First-principles data

Calculations on Cu2GaTe2S (space group Cc) with r²SCAN yield an electron occupation of the 3d subshell per copper atom of 9.7, a centre of gravity of the occupied Cu 3d states with respect to the Fermi energy of -2.35 eV, an electron occupation of the 4s subshell per gallium atom of 1.1, a centre of gravity of the occupied Ga 4s states with respect to the Fermi energy of -7.32 eV, an electron occupation of the 4p subshell per gallium atom of 1.9 and an electron occupation of the 5s subshell per tellurium atom of 1.7.

Calculations on Rb2Co2RhS4 (space group Fmmm) with r2SCAN shifted to the HSE06 gap yield a RI at 589 nm (along a) of 3.07, a refractive index along the b axis at 589 nm of 2.00 and a real part of the refractive index for E ∥ c at 589 nm of 2.78.

Calculations on monoclinic C2H7N (space group P2_1/c) with r2SCAN+rVV10 yield a hole effective mass along b of 6.0 m₀, a m_h* (5° from a*) of 9.0 m₀ and a hole effective mass m_h* at 5° from [001] of 29 m₀.

Calculations on ZrNiIr (space group Imma) with r²SCAN yield an elastic stiffness C11 of 353 GPa, an elastic stiffness C12 of 149 GPa, an elastic stiffness C13 of 179 GPa, an elastic stiffness C22 of 378 GPa, an elastic stiffness C23 of 152 GPa and an elastic stiffness C33 of 326 GPa.